Au4 V1 (I4/mmm), (001) in-plane biaxial strain of -1.5% by MACE-MPA-0 (machine-learned potential) (remark: without LO-TO splitting) => highest Γ-point phonon frequency 214 cm^-1